PBEsol run on orthorhombic ordered Sn0.2Si0.8C in Imm2, orthorhombic, -0.5% biaxial strain in the (001) plane finished: longest distance from Sn to its first shell of neighbours = 2.146 Å, strain normal to the (001) plane = 0.375 %
PBEsol run on monoclinic Sn2Ge3Se2Te3 in Cm, monoclinic, +1.5% biaxial strain in the (001) plane finished: longest distance from Sn to its first shell of neighbours = 3.238 Å, strain normal to the (001) plane = -0.629 %
r2SCAN run on SnGeTe2 in C2/m, +0.75% biaxial strain in the (100) plane finished: longest distance from Sn to its first shell of neighbours = 3.294 Å, strain normal to the (100) plane = -0.609 %
PBEsol run on triclinic PtSn3P2 in P1, triclinic, -2.4% biaxial strain in the (001) plane finished: longest distance from Sn to its first shell of neighbours = 2.802 Å, strain normal to the (001) plane = 2.495 %
r2SCAN run on orthorhombic SnSi11 in C222, orthorhombic finished: longest distance from Sn to its first shell of neighbours = 2.831 Å
PBEsol run on orthorhombic Pt3Zn3Sn2 in Pmm2, orthorhombic, +2% biaxial strain in the (010) plane finished: longest distance from Sn to its first shell of neighbours = 3.327 Å, strain normal to the (010) plane = -2.272 %
PBE run on orthorhombic ordered Sn0.5Si0.5O2 in Pmmm, orthorhombic, at 5 GPa finished: longest distance from Sn to its first shell of neighbours = 2.074 Å, change in volume = -2.306 %
PBEsol run on SnGe7 in Amm2, +1% uniaxial strain along [100] finished: longest distance from Sn to its first shell of neighbours = 2.599 Å, mean transverse strain = -0.236 %